Simulation summary

formula	symmetry	system	theory	result	lab value
TiSi₂O₅	P1, No. 1	-	r2SCAN+U	theoretical density 2.47 g/cm^3; energy relative to the most stable decomposition products 76 meV per atom	-
Rh2O3	Pbca	no spin	r2SCAN+U	theoretical density 8.13 g/cm^3	Rh2O3 (III, orthorhombic, Pbca): density 8.19 g/cm³ (X-ray density, metastable at room temperature, X-ray diffraction)
Cu₅Si₂	P6₃cm, No. 185	-	r2SCAN	theoretical density 7.34 g/cm^3; energy relative to the most stable decomposition products 49 meV per atom; cohesive energy (E_coh) 4.14 eV atom⁻¹; DOS at EF 0.29 per eV per atom	-
BaIr₂O₅	P1̄, No. 2	-	r2SCAN	theoretical density 8.16 g/cm^3; energy relative to the most stable decomposition products 77 meV per atom; cohesive energy (E_coh) 5.23 eV atom⁻¹	-
NiS₂	P3̄m1, No. 164	-	r2SCAN+rVV10	theoretical density 4.35 g/cm^3; cohesive energy (E_coh) 4.03 eV atom⁻¹; DOS at EF 0.406 per eV per atom	NiS2 (vaesite, Pa-3): density 4.45 g/cm³ (calculated from X-ray cell)
CrOsTcO₆	R3, No. 146	-	r2SCAN+U	theoretical density 7.14 g/cm^3	-
CuZr₂O₅	P2₁, No. 4	-	r2SCAN	theoretical density 5.90 g/cm^3; cohesive energy (E_coh) 6.64 eV atom⁻¹	-
TaW₂Ge	P4/nmm, No. 129	-	r2SCAN	theoretical density 16.08 g/cm^3; energy relative to the most stable decomposition products 112 meV per atom; cohesive energy (E_coh) 7.00 eV atom⁻¹; DOS at EF 0.44 per eV per atom	-
Mo₂O₃	R3̄c, No. 167	-	r2SCAN	theoretical density 7.62 g/cm^3; energy relative to the most stable decomposition products 27 meV per atom; cohesive energy (E_coh) 5.83 eV atom⁻¹; DOS at EF 0.12 per eV per atom	-
PtIr₂O₆	P4₂/mnm, No. 136	-	r2SCAN	theoretical density 11.61 g/cm^3; energy relative to the most stable decomposition products 19 meV per atom; cohesive energy (E_coh) 4.93 eV atom⁻¹; DOS at EF 0.31 per eV per atom	-
MgCr(CO₃)₂	P2₁/c, No. 14	-	r2SCAN+U+rVV10	theoretical density 3.40 g/cm^3; energy relative to the most stable decomposition products 79 meV per atom	-
AlHfVO₆	C2, No. 5	-	r2SCAN	theoretical density 5.70 g/cm^3; energy relative to the most stable decomposition products 49 meV per atom; cohesive energy (E_coh) 6.64 eV atom⁻¹	-
TiNb₂As₅	C2/m, No. 12	spin-restricted	r2SCAN+rVV10	theoretical density 6.87 g/cm^3; cohesive energy (E_coh) 4.87 eV atom⁻¹; DOS at EF 0.137 per eV per atom	-
Li4InO2	C2/m	-	r2SCAN	theoretical density 3.72 g/cm^3; energy relative to the most stable decomposition products 134 meV per atom; cohesive energy (E_coh) 3.62 eV atom⁻¹; DOS at EF 0.11 per eV per atom	-
VSiAs	Pnma	-	r2SCAN+rVV10	theoretical density 6.03 g/cm^3; cohesive energy (E_coh) 4.71 eV atom⁻¹; DOS at EF 0.148 per eV per atom	-
BaZrNbSe₅	P1, No. 1	-	r2SCAN	theoretical density 5.12 g/cm^3; energy relative to the most stable decomposition products 31 meV per atom; cohesive energy (E_coh) 4.91 eV atom⁻¹	-